[PBEsol] Cd2ZnSeTe2 [Cmc21, #36], (100) slab, 13.2-Å-thick slab: ionisation energy = 5.39 eV
[HSEsol] HfZr2S3Te3 [P1], Se substituting for S (next to 2 Hf and 1 Zr), 1 in 12: electronic density of states near the Fermi level (within about 0.4 eV) = 0.125 states/eV per atom
[HSE06] TiPdCuIn [F-43m], (110) surface, 4.4 Å film (remark: doubtful: it includes the strain energy of another functional's geometry): γ_surf = 1.45 J m-2
[PBEsol] Hf2PtAu [P21/m], (100) surface, 10.2 Å film (remark: doubtful): electronic density of states near the Fermi level (within about 0.2 eV) = 0.655 states/eV per atom
[PBEsol] Ba5RhAu2 [Pbam, #55], (100) slab, 9.0-Å-thick slab: calculated energy gap = 0.00 eV
[PET-MAD-S 1.6 (machine-learned potential)] Cd3Zn2Te4Se [Cm]: bulk modulus K = 43 GPa
[SevenNet-0 (machine-learned potential)] Ti2Rh2CoCuAl2 [P-4m2], Pb substituting for Al, 1 in 8: ΔE_sub = 2.10 eV
[r2SCAN] SrPt3Si2 [P63/mmc], (10-10) surface, 10.9 Å film: WF = 4.26 eV
[r2SCAN+SOC] Pb3Cd3S5Se [P1, #1], neutral S monovacancy (site 1 of 5), 24-atom cell, chemical potentials of the pure elements (remark: doubtful: it includes the strain energy of another functional's geometry): defect formation energy = 2.44 eV
[PBEsol] Bi2Sb2Se3Te3, S incorporated on the Se sublattice (3-fold site) in a sheet, sublattice concentration 1/6 (remark: doubtful): EA = 4.98 eV
[PBEsol] Co2NiPt2 [Amm2] (remark: doubtful: it relaxed to a cell whose proportions differ from the given one's by over 8%): bulk modulus K = 247 GPa
[r2SCAN] Mo5RuIrAl [Pmm2, #25], neutral Ir on the Ru site, 32-atom cell, chemical potentials of the pure elements: defect formation energy = -0.13 eV
[HSE06] NaLiZnTe2 [P3m1]: bulk modulus K = 26 GPa
[SG4] Nb3SnS6 [P6322], Ta substituting for Nb (site 2 of 2), 1 in 12 (remark: doubtful: it includes the strain energy of another functional's geometry): ΔE_sub = 0.13 eV
[PBEsol] YAlCO [R-3m, #166], (11-20) slab, 5.2-Å-thick slab: γ_surf = 2.00 J m-2
[r2SCAN] SnF3 [Fm-3m, #225]: average volume per atom = 20.6 Å³/atom
[OFR2] BaMg6Zn4 [P-6m2], neutral Zn vacancy (9-fold site), 33-atom cell, from the pure elements (remark: doubtful: it includes the strain energy of another functional's geometry): defect formation energy = 0.99 eV
[PBEsol] Ni3Bi2Se2 [I213, #199], Te incorporated on the Se sublattice, sublattice concentration 1/8: electronic density of states near the Fermi level (within about 0.4 eV) = 0.394 states/eV per atom
[EAM (force field)] Ag5Al2 [R-3m, #166]: shear modulus (VRH average) = 30.73 GPa, E_VRH = 83.79 GPa, C11 = 154.0 GPa, C12 = 82.01 GPa, C13 = 72.36 GPa, C33 = 158.2 GPa
[SCAN+rVV10] NaLiZnO2 [C2/m], (100) surface, 21.1 Å film: ionisation energy = 4.20 eV
[LDA] rocksalt yttrium monoselenide, (001) slab, 5.7-Å-thick slab (remark: doubtful: it includes the strain energy of another functional's geometry): γ_surf = 0.66 J m-2
[AM05] CaNiIn2 [Cmcm], (001) surface, 3.8 Å film: electronic density of states near the Fermi level (within about 0.2 eV) = 1.103 states/eV per atom
[LDA] Ba2PN3 [P-1, #2], (001) slab, 6.3-Å-thick slab (remark: doubtful: it includes the strain energy of another functional's geometry): γ_surf = 0.99 J m-2
[PBEsol] HfIn2 [P4/mmm, #123], Hg incorporated on the In sublattice, sublattice concentration 1/16: electronic density of states near the Fermi level (within about 0.4 eV) = 0.688 states/eV per atom
[r2SCAN] MgMnPd6 [I4mm, #107], (100) slab, 5.8-Å-thick slab: total magnetic moment per atom = 0.65 Bohr magnetons per atom
[vdW-DF-C09] In2Al3Sb5 [I-4m2, #119], neutral In monovacancy, 30-atom cell, chemical potentials of the pure elements (remark: doubtful: it includes the strain energy of another functional's geometry): defect formation energy = 2.34 eV
[r2SCAN] NaBa2Ta3O9 [P-3m1, #164], neutral native Ta interstitial, periodic cell with 30 atoms: largest atomic shift in the host crystal = 1.029 Å
[SCAN+rVV10] Cs2BaCd2O4 [C2/m], (010) surface, 4.0 Å film: EA = 1.18 eV
[HSE06] YZrAs [P4/nmm, #129], (100) slab, 6.1-Å-thick slab: WF = 3.62 eV
[r2SCAN] SrScAgTe3 [P21/m, #11], Cd incorporated on the Ag sublattice, sublattice concentration 1/4: cell length a = 8.746 Å, cell parameter along the b axis = 4.340 Å, c = 9.892 Å, average bond length at the dopant site (6 nearest neighbors) = 2.880 Å, relative variation of the volume per atom = 1.033 %
[r2SCAN] NbFeCo4 [F-43m, #216], neutral Co monovacancy, periodic cell with 24 atoms: electronic density of states near the Fermi level (within about 0.4 eV) = 0.991 states/eV per atom, spin polarisation near the Fermi level = -56.78 %, cell spin magnetic moment = 31.31 μB, maximum local spin moment = 2.931 μB
[r2SCAN] Ta2S, V substituting for Ta (13-fold site) in a sheet, 6.25% V (remark: doubtful: the cells may be in different spin or electronic states, so their differences needn't come from the stated change): thickness between the outermost atoms = 6.928 Å, average bond length at the dopant site (13 nearest neighbors) = 2.906 Å, areal strain based on area per atom = -0.795 %